DFT results

Calculations on EuH2 in Pnma (at 300 K) with r2SCAN yield a median free path (heat carriers) of 32 nm, a median speed (heat carriers) of 1.6 km/s and a median lifetime (heat carriers) of 20 ps.
With r2SCAN, we obtain for Ba3Sc2F12 in P4/mbm a strongest Raman line of 478 cm-1, a strongest Raman line percent of area of 23, a strongest Raman line efficiency of 15 ×10⁻⁹ per cm per sr, a total Raman efficiency of 65 ×10⁻⁹ per cm per sr and a mean electronic permittivity of 2.47.
Calculations on n-type conduction in YIn3S6 in P21/m with r2SCAN+SOC yield a Seebeck coefficient at 900 K (doping 1e+18 per cm³) of -560 μV/K, a Seebeck coefficient at 900 K (doping 1e+19 per cm³) of -365 μV/K, a Seebeck coefficient at 900 K (doping 1e+20 per cm³) of -194 μV/K and a Seebeck coefficient at 900 K (doping 1e+21 per cm³) of -83 μV/K.
With r2SCAN, we obtain for weberite-type Ag2MgInF7 (remark: has imaginary modes) a most imaginary phonon frequency of -40 cm-1, a highest phonon frequency of 588 cm-1 and a highest longitudinal phonon frequency at gamma of 588 cm-1.
With r2SCAN+SOC, we obtain for Ag2CdSiTe2Se2 in C2 (remark: The undoped crystal's own electrons and holes change the coefficient by 10 μV/K or more up to 10¹⁹ per cm³ at 900 K, and the second set's often at heavier doping and lower temperature too. Those values hang on the gap, and on giving electrons and holes the same relaxation time. r2SCAN usually makes a gap too narrow. HSE06 gives these bands a gap of 1.18 eV) a undoped Seebeck coefficient (600 K) of -447 μV/K and a undoped Seebeck coefficient (900 K) of -300 μV/K.
With r2SCAN+U, we obtain for brownmillerite-type Ca2Cr2O5 (at 300 K) a cubic forces at classical thermal displacements percent of harmonic of 15, a four phonon percent of heat carrying phonons scattering of 13 and a tunnelling percent of conductivity of 20.
Calculations on p-type transport in K3SiTe3 in C2/m with r2SCAN+SOC yield a Seebeck coefficient at 300 K (doping 1e+18 per cm³) of 504 μV/K, a Seebeck coefficient at 300 K (doping 1e+19 per cm³) of 309 μV/K, a Seebeck coefficient at 300 K (doping 1e+20 per cm³) of 136 μV/K and a Seebeck coefficient at 300 K (doping 1e+21 per cm³) of 38 μV/K.
Calculations on ScF3 in Pm-3m with r2SCAN yield a powder d of 0.00 pm/V and a largest d with pump and harmonic polarised alike of 0.00 pm/V.